First-principles data

Crystal  Space group  Functional  Volume [Å³ per atom]
HfZrSnTe6  R-3  r2SCAN+D3(BJ)  32